Computed values

Compound; System; Method; Remark; Result
pristine molybdenum (110) substrate; "surface Mo atom (bonded to 10 Mo, and to C of the adsorbate; 0.1 Å above the adsorbate-free surface's top heavy atom; one of 2 alike) beside reacted CO2 (split into O (on Mo) and CO (on Mo)), surface coverage 0.89 nm⁻²"; RPBE ΔSCF on r2SCAN+rVV10 geometries; other products may be lower; "Mo 3d5/2 binding energy (referenced to the Fermi level, calibrated to one measured line) 227.74 eV; Mo 3d5/2 BE shift from the substrate signal -0.16 eV"
Mo(110)/a-Al2O3/Mo(110) (+6.2 O/nm²); "Mo atom (bonded to 3 O at 2.09 to 2.14 Å and 4 Mo at 2.72 to 3.20 Å; in the electrode's outer plane) in a stack"; LAK ΔSCF on r2SCAN geometries; "atoms' shifts narrowly missed their lab check; one small model of the interface; the stack has a lower, rebuilt form"; "Mo 3d5/2 binding energy relative to the Fermi level, calibrated to one measured line 228.51 eV; Mo 3d chemical shift from the mean binding energy in the electrode interior 0.39 eV"
Mo(110)/m-HfO2(010)/Mo(110) stack with 5.6 extra O atoms per nm²; "Mo atom (bonded to 2 O at 2.04 to 2.22 Å and 8 Mo at 2.58 to 3.25 Å; in the electrode's outer plane) in a stack"; r2SCAN ΔSCF; "atoms' shifts narrowly missed their lab check; one small model of the interface"; "Mo 3d5/2 binding energy relative to the Fermi level, calibrated to one measured line 228.31 eV; Mo 3d chemical shift from the mean binding energy in the electrode interior 0.18 eV"